{"formula": "Cs2Ac2ZrSe6", "sg": "C2/m", "case": "antisite Cs on the Ac sublattice", "xc": "r2SCAN+rVV10 with HSE06 band edges", "remark": "further charges may be stable", "(0/2+) CTL above the VBM [eV]": 0.47, "(0/2+) CTL below the CBM [eV]": 2.21, "(2-/0) CTL above the VBM [eV]": 1.03, "(2-/0) CTL below the CBM [eV]": 1.65}
{"formula": "MgTiF6 (magnesium fluorotitanate)", "sg": "R-3", "case": "(11-20)-oriented surface, top layer half a plane of F, then half a plane of F and F, from the bulk band edges", "xc": "DFT-r2SCAN", "electron affinity [eV]": 5.3}
{"formula": "TiVO3", "sg": "R-3", "case": "neutral vanadium vacancy defect, at the V-rich extreme", "xc": "r2SCAN+U", "ΔEf [eV]": 2.2}
{"formula": "Mg4Rh7P6", "sg": "Im-3m", "case": "(110)-oriented surface, top layer 2 Rh, then 2 P and, on the other side, top layer Mg2RhP2, then 2 Rh", "xc": "DFT-r2SCAN", "mean surface excess energy per unit area [J m⁻²]": 1.60, "half the trace of the mean surface stress tensor (tensile positive) [N/m]": 0.2}
{"formula": "TiVO4", "sg": "C2/m", "case": "(010)-oriented surface, top layer TiVO4, then TiVO4", "xc": "r2SCAN+U", "sphere-integrated magnetisation of the outermost vanadium atoms [μB]": 0.75}
{"formula": "alpha-germanium", "case": "Ge vacancy complexed with the F interstitial", "xc": "DFT-HSE06", "remark": "shallow levels aren't counted", "highest stable charge state [e]": 1, "lowest charge at which the defect is stable [e]": -3}
{"formula": "SrZn2", "sg": "P63/mmc", "case": "neutral Zn vacancy defect, Wyckoff position 6h (0.85, 0.69, 0.25), in the Zn-rich limit", "xc": "DFT-r2SCAN", "energy of formation with atoms fixed at their unrelaxed positions [eV]": 1.02}
{"formula": "HgZnSe2", "sg": "Pna21", "case": "(100)-oriented surface, top layer HgZnSe2, then HgZnSe2, from the bulk band edges", "xc": "DFT-HSE06", "electron affinity [eV]": 5.0}
{"formula": "SrZn2As2", "sg": "P-3m1", "case": "Fe at the Zn position", "xc": "r2SCAN with HSE06 band edges", "number of singly occupied orbitals in the +1 charge state": 5, "number of singly occupied orbitals in the 0 charge state": 4, "number of singly occupied orbitals in the -1 charge state": 3}
{"formula": "LaBi3Te6", "sg": "P21/m", "case": "antisite Bi on the La sublattice, in the growth limit that most favours this defect", "xc": "r2SCAN+rVV10 with HSE06 band edges", "remark": "further charges may be stable", "formation energy for EF in the middle of the band gap [eV]": 0.24}
{"formula": "LaAlO3", "case": "H migration by the interstitial mechanism, rhombohedral, charge -1", "xc": "CCSD(T) embedded in RPA+", "remark": "this method missed its lab check", "migration energy within the (0 0 1) plane [eV]": 1.17}
{"formula": "Ca6Bi2AsP", "sg": "P21/c", "case": "Li at the Ca position, Wyckoff position 4e at (0.14, 0.04, 0.25)", "xc": "r2SCAN+rVV10 with HSE06 band edges", "remark": "further charges may be stable", "number of singly occupied orbitals in the 0 charge state": 1, "number of singly occupied orbitals in the -1 charge state": 0.00}
{"formula": "Mg6Se5S", "sg": "C2/m", "case": "vanadium at the Mg position, Wyckoff site 4i, x = 0.26, y = 0, z = 0.75", "xc": "r2SCAN with HSE06 band edges", "spectral width of the emission at T = 300 K (e⁻ capture, initial q = +1) [eV]": 0.36}
{"formula": "alpha-tin(II) oxide", "case": "K at the Sn position complexed with the H interstitial", "xc": "DFT-HSE06", "Eb (positive means attraction) for p-type limit, EF = Ev [eV]": 0.58, "Eb (positive means attraction) for EF = Ev + Eg/2 [eV]": 0.58, "Eb (positive means attraction) for n-type limit, EF = Ec [eV]": 0.58, "Eb (positive means attraction) for neutral pair from neutral constituents [eV]": 1.19}
{"formula": "Ba2Sr6Ca3", "sg": "R-3m", "case": "(01-12)-oriented surface, top layer Ca, then Sr", "xc": "DFT-r2SCAN", "out-of-plane displacement of outer calcium atoms (positive away from the slab centre) [Å]": -0.42}
{"formula": "In2GeS4", "sg": "Pnma", "case": "(301) surface, ending in 2 S over 2 S and In, from the bulk band edges", "xc": "DFT-r2SCAN", "E_vac − E_VBM [eV]": 6.0}
{"formula": "YFe2Ge2", "sg": "I4/mmm", "case": "(001)-oriented surface, top layer Ge, then 2 Fe", "xc": "DFT-r2SCAN", "electron work function [eV]": 4.6}
{"formula": "Ag2HgSiS4", "sg": "I-42m", "case": "P at the Si position", "xc": "DFT-HSE06", "(0/+) CTL above the VBM [eV]": 1.51, "donor ionization energy (0/+) [eV]": 0.02}
{"formula": "TmBe13", "sg": "Fm-3c", "case": "neutral Be vacancy, site 8b at 0 0 0, Be-rich", "xc": "DFT-r2SCAN", "ΔEf [eV]": 0.9}
{"formula": "cotunnite hafnium dioxide", "sg": "Pnma", "case": "Hf interstitial", "xc": "r2SCAN with HSE06 band edges", "remark": "further charges may be stable", "ZPL for capture of a valence-band hole (initial charge state +3) [eV]": 2.58, "structural relaxation energy after a defect of charge +3 captures a hole [eV]": 1.16, "emission peak energy for radiative hole capture in charge state +3 [eV]": 1.42, "PL band width W(300 K) for hole capture by the +3 state [eV]": 0.63}
{"formula": "Cu2MgO4", "sg": "I41/a", "case": "(211)-oriented surface, top layer Cu, then O, from the bulk band edges", "xc": "DFT-r2SCAN", "E_vac − E_VBM [eV]": 6.8}
{"formula": "BaSe2 (barium diselenide)", "sg": "C2/c", "case": "(20-1)-oriented surface, top layer Se, then Ba, from the bulk band edges", "xc": "DFT-HSE06", "electron affinity [eV]": 2.9}
{"formula": "YGe", "sg": "Pnma", "case": "(001)-oriented surface, top layer Y, then Ge", "xc": "DFT-r2SCAN", "azimuthally averaged tensile surface stress [N/m]": 0.3}
{"formula": "YO(OH)", "sg": "P21/m", "case": "neutral Y vacancy, Y-rich", "xc": "DFT-r2SCAN", "ΔEf [eV]": 12.4}